r2SCAN gives YMo$_2$Al$_4$ (I4/mmm, No. 139) a root-mean-square Fermi velocity of 4.34 10⁵ m/s and a ratio of the highest to the lowest plasma frequency of 1.09.
r2SCAN predicts that TiNiSi-type YPdAl has a root-mean-square Fermi velocity of 4.52 10⁵ m/s.